Calculated properties

tetragonal SrTiO3(001) with a SrO top layer, initially bare, after 0.8 HBr per nm² are adsorbed, surface unit cell of 1.21 nm²
functional: r2SCAN+rVV10
mean Bader charge (added H bonded to 1 O): 0.55 e
mean H-O bond length (added H bonded to 1 O): 0.976 Å